Computed values

α-cristobalite SiO$_2$(101) with 4.9 NH$_2$ per nm² and adsorbed HF, coverage 0.61 per nm², intact
functional: r²SCAN+rVV10
remark: the surface is metastable, as it has a lower form
closest H···N hydrogen-bonding contact, adsorbate F-H as donor: 1.50 Å
largest F-H bond length change, adsorbed minus free molecule: 0.092 Å